Crystal  System  Method  Remark  Result
adsorbate-free Ta (110) facet  W atom (in C5O5W; bonded to 5 C, and to 2 Ta of the surface) of reacted W(CO)6 (split into C5O5W (on Ta) and CO (on Ta)), coverage 0.81 per nm²  PBEsol ΔSCF on r2SCAN+rVV10 geometries  its lab check passed, but had no case like this; its calibration, in a metal, may not carry over; other products may be lower; less sure for a transition metal in a compound  core-level W 4f7/2 binding energy (from the Fermi level, calibrated to one measured line) 31.22 eV
bare W(110)  surface W atom (bonded to H and 10 W, and to Si of the adsorbate; 0.1 Å above the adsorbate-free surface's top heavy atom; one of 3 alike) beside reacted SiH2 (split into Si (on W) and 2 × H (on W)), coverage 0.88 per nm²  r2SCAN ΔSCF on r2SCAN+rVV10 geometries  its lab check passed, but had no case like this; other products may be lower  core-level W 4f7/2 binding energy (from the Fermi level, calibrated to one measured line) 31.31 eV; core-level W 4f7/2 binding-energy shift (relative to the substrate's own line) -0.08 eV; initial-state part of the W 4f7/2 shift (relative to the substrate's own line) 0.10 eV; final-state (screening) part of the W 4f7/2 shift (relative to the substrate's own line) -0.18 eV
hydroxylated m-ZrO₂(1̄11) at a bridging OH coverage of 4.5 nm⁻²  W atom (bonded to 6 F, and to 2 O of the surface) of intact adsorbed WF6, coverage 0.75 per nm²  PBEsol ΔSCF on r2SCAN+rVV10 geometries  its lab check passed, but had no case like this; its calibration, in a metal, may not carry over; a bond of the surface opens; less sure, as electrons probably drifted into a level that the hole pulls down; functionals disagree widely; less sure for a transition metal in a compound  core-level W 4f7/2 binding energy (from the vacuum level of the adsorbate-free surface, calibrated to one measured line) 41.46 eV
hydroxylated monoclinic HfO2(-111), with 2.3 terminal OH and 2.3 bridging OH per nm²  W atom (bonded to 4 N, and to O of the surface) of intact adsorbed W(NtBu)2(NMe2)2, coverage 0.57 per nm²  HSE06 ΔSCF on r2SCAN+rVV10 geometries  its lab check passed, but had no case like this; its calibration, in a metal, may not carry over; at best metastable, as a reacted form is lower; less sure for a transition metal in a compound  core-level W 4f7/2 binding energy (from the vacuum level of the adsorbate-free surface, calibrated to one measured line) 38.64 eV
distorted, bare (100) slab of cubic TaN  W atom (in C12H30N4W; bonded to 4 N, and to N of the surface) of reacted W(NtBu)2(NMe2)2 (split into C10H24N3W (on N and Ta) and C2H6N (on Ta)), coverage 0.65 per nm²  r2SCAN ΔSCF on r2SCAN+rVV10 geometries  its lab check passed, but had no case like this; the thin slab distorts; the surface is metastable, as it has a lower form; the slab is probably too thin, so it may be 0.4 eV off; its calibration, in a metal, may not carry over; other products may be lower; less sure for a transition metal in a compound  core-level W 4f7/2 binding energy (from the Fermi level, calibrated to one measured line) 32.54 eV
dimerized (100) face of Si₀.₅Ge₀.₅, each dimer carrying OH on its silicon atom and H on its germanium atom, with the OH groups zigzagging from side to side along the row  W atom (in F5W; bonded to 5 F, and to O of the surface) of the adsorbed product of the step O-H* + WF6 → O-WF5* + HF, coverage 0.82 per nm²  PBEsol ΔSCF on r2SCAN+rVV10 geometries  its lab check passed, but had no case like this; one random arrangement of the alloy; its calibration, in a metal, may not carry over; the product may have lower forms; less sure, as electrons probably drifted into a level that the hole pulls down; functionals disagree widely; less sure for a transition metal in a compound  core-level W 4f7/2 binding energy (from the vacuum level of the adsorbate-free surface, calibrated to one measured line) 39.64 eV